With DFT-r2SCAN, we obtain for Ta4Nb2N3 (Cm, No. 8) ((001) plane strained biaxially by +2%) a lattice constant a of 5.412 Å, a lattice constant b of 9.347 Å, a lattice constant c of 4.873 Å, a density of 12.82 g/cm³, a mean distance to the nearest neighbour of 2.165 Å and a shortest distance from Ta to its first shell of neighbours of 2.159 Å.
Calculations on alpha-vanadia (Pmmn, No. 59) with DFT-r2SCAN yield a lattice constant a of 3.549 Å, a lattice constant b of 11.59 Å, a lattice constant c of 4.273 Å, a density of 3.437 g/cm³ and a mean distance to the nearest neighbour of 1.697 Å. In experiments on it, a = 11.51, c = 4.37 Å (single crystal, on the paper's own axes) and the density is 3.4 g/cm³ (given as relative density).
Calculations on BeTm2Co2Zn (P2_1/m, No. 11) with DFT-PBE yield a lattice constant a of 6.645 Å, a lattice constant b of 3.959 Å, a lattice constant c of 7.310 Å and a β of the conventional cell of 92.40 °.
Calculations on Pb2NCl (R-3m) with DFT-PBE yield a lattice constant a of 3.806 Å, a lattice constant c of 22.17 Å, a density of 8.309 g/cm³, a mean distance to the nearest neighbour of 2.746 Å, a shortest distance from Pb to its first shell of neighbours of 2.599 Å and a longest distance from Pb to its first shell of neighbours of 2.599 Å.
With DFT-r2SCAN, we obtain for K3InCl6 (Fm-3m, No. 225) a lattice constant a of 10.84 Å, a density of 2.322 g/cm³, a mean distance to the nearest neighbour of 2.814 Å, a shortest distance from K to its first shell of neighbours of 2.909 Å and a longest distance from K to its first shell of neighbours of 3.836 Å.
With DFT-PBE, we obtain for HfSnGe2O8 (I-4m2, No. 119) a lattice constant a of 6.720 Å, a lattice constant c of 6.375 Å, a density of 6.580 g/cm³ and a mean distance to the nearest neighbour of 1.837 Å.
Calculations on KBiHf2O6 (Amm2) (-1.5% biaxial strain in the (100) plane) with DFT-PBEsol yield a lattice constant a of 8.299 Å, a lattice constant b of 5.663 Å, a lattice constant c of 5.801 Å, a density of 8.541 g/cm³, a mean distance to the nearest neighbour of 2.118 Å and a shortest distance from Hf to its first shell of neighbours of 2.002 Å.
With DFT-PBE, we obtain for Mn9Pd2Pb (Imm2, No. 44) a lattice constant a of 3.793 Å, a lattice constant b of 3.858 Å and a lattice constant c of 23.47 Å.